DFT results

Q: What does r²SCAN+D3(BJ) give for Zr<sub>2</sub>S<sub>3</sub>Se in Fmm2?
A: The lowest ω<sub>opt</sub>(Γ) (< 0 if imaginary) is 76.07 1/cm.